Computed values

CrO3 [P2_1/c] / r2SCAN+rVV10 / phonon cut-off frequency ν_max: 1112 cm⁻¹ / frequency of the uppermost LO branch as q → 0: 1112 cm⁻¹ / centroid of the phonon DOS: 437 cm⁻¹ / Debye temperature θD from the average phonon frequency: 837 K / width of the largest phonon bandgap: 157 cm⁻¹ / zero-point energy (ZPE): 81.2 meV atom⁻¹